First-principles data

Calculations on the wet-etch step in which HF in water breaks the Ge-O bond of the GeO2 cluster model Ge(OH)3-OGe(OH)3 (plus 2 explicit H2O, etchant conc. 1 M, proceeding associatively) with ωB97M-V/SMD//B3LYP-D4 (remark: this method missed its lab check; the vibrations don't confirm a saddle) yield a Gibbs free energy of TS3 (Ge-O bond cleavage) relative to the separated reactants at 25 °C of 20.2 kJ mol⁻¹.